## Al4P2S3 in Cc
r2SCAN results
formation energy from the elements: -1.0 eV atom⁻¹

## tetragonal NiCaGe in #129
r2SCAN results
formation energy from the elements: -0.6 eV atom⁻¹

## orthorhombic RhPdBa2N2 in #47
r2SCAN results
formation energy from the elements: -0.6 eV atom⁻¹

## cubic CaP in #225
PBEsol results
formation energy from the elements: -0.7 eV atom⁻¹

## Ca3ScO3N in P4/mmm
r2SCAN results
formation energy from the elements: -2.9 eV atom⁻¹

## defect chalcopyrite Al2HgTe4
HSE06 results
formation energy from the elements: -0.5 eV atom⁻¹

## orthorhombic Ga3Zr4Ge in #25
r2SCAN results
formation energy from the elements: -0.8 eV atom⁻¹

## tetragonal Ag2YbSi2 in #139
r2SCAN results
formation energy from the elements: -0.4 eV atom⁻¹

## rhombohedral TlSbS2 in #166
vdW-DF-cx results
formation energy from the elements: -0.4 eV atom⁻¹

## TcRh4 in R-3m
r2SCAN results
formation energy from the elements: 0.0 eV atom⁻¹

## cubic PtMgLi2 in #216
PBE results
formation energy from the elements: -0.5 eV atom⁻¹

## tetragonal BeZnTe2 in #122
HSE06 results
formation energy from the elements: -0.5 eV atom⁻¹